Calculated properties

* nitrogen at the coincidence-lattice interface of iridium (111) with the oxygen-terminated (0001) face of α-quartz SiO2, one solute atom per 0.83 nm², matched at 13:4 surface cells, rotated by 13.9°, SiO2 strained by -0.4% and -0.4%: RPBE (remark: the same calculation in r2SCAN missed its lab check; an idealized interface, with no sites tried inside the SiO2; the partner has distorted; the fracture surfaces are metastable; the bare oxygen-rich face may have a lower form) Rice-Wang change in the work of separation per solute atom (negative if embrittling) (solute on the Ir fracture surface) -1.24 eV